Simulation summary

Zn15In2O18 (#38); r²SCAN; bulk modulus 149 GPa
ZnWN2 (#186); r²SCAN; bulk modulus 269 GPa
ReRuB3 (#186); r²SCAN; bulk modulus 336 GPa
Mo3ZnSi5 (C2); r²SCAN; bulk modulus 208 GPa
ordered Sc0.5Ga0.5N (#33); r²SCAN; bulk modulus 164 GPa
CaGeO3 (#148); r²SCAN; bulk modulus 159 GPa [measured: CaGeO3 (GdFeO3-type perovskite, Pnma): bulk modulus = 194 GPa (isothermal, from high-pressure compression)]
InGaO3 (#62); LDA; bulk modulus 209 GPa
RhIr6 (#148); r²SCAN; bulk modulus 366 GPa
NaSrBO3 (#14); r²SCAN; bulk modulus 81 GPa
Ag3Ga4Se8 (#81); r²SCAN+rVV10; bulk modulus 49 GPa
Ba2Fe2O5 (#66); r²SCAN+U; bulk modulus 113 GPa
ordered In0.5Al0.5P (#33); r²SCAN+rVV10; bulk modulus 81 GPa
Hf3Tl2C2 (#164); r²SCAN; bulk modulus 127 GPa
Pd6Ge2Te (#190); r²SCAN+rVV10; bulk modulus 155 GPa
Mg4GeBiI (#164); r²SCAN+rVV10; bulk modulus 31 GPa
Mg2InVN4 (#121); r²SCAN+rVV10; bulk modulus 148 GPa